Task: estimate the r2SCAN result for Sc2Rh3Si (R-3m).
Answer: absorption cross section per unit volume of a small sphere in water from 400 to 700 nm 14 μm²/μm³ and absorption cross section per unit volume of a small sphere in water from 700 to 1350 nm 3.3 μm²/μm³

Task: estimate the r2SCAN result for VCrFeSi (F$\bar{4}$3m).
Answer: absorption cross section per unit volume of a small sphere in water from 400 to 700 nm 5.9 μm²/μm³ and absorption cross section per unit volume of a small sphere in water from 700 to 1350 nm 2.5 μm²/μm³

Q: What does r2SCAN give for Zr$_{2}$Ni$_{2}$Zn (P4/mbm)?
A: The absorption cross section per unit volume of a small sphere in water from 400 to 700 nm is 13 μm²/μm³ and the absorption cross section per unit volume of a small sphere in water from 700 to 1350 nm is 5.0 μm²/μm³.

Q: What does r2SCAN give for Y$_{4}$PdZn$_{3}$ (P4/mmm)?
A: The absorption cross section per unit volume of a small sphere in water from 400 to 700 nm is 20 μm²/μm³ and the absorption cross section per unit volume of a small sphere in water from 700 to 1350 nm is 7.5 μm²/μm³.